DFT results

crystal & symmetry & system & method & mode kinetic energy fraction on O at 1.35 Å from the defect's O & fraction of the mode's kinetic energy localized on the defect's O atom & polar angle θ of the displacement relative to c (defect O) [degrees] \\
\hline
alpha-Al2O3 & R-3c & Ga on Al's site next to interstitial O, charge +1, C1 symmetry, local vibrational mode: the only one, mainly a stretch of O-O & r²SCAN & 0.49 & 0.47 & 80 \\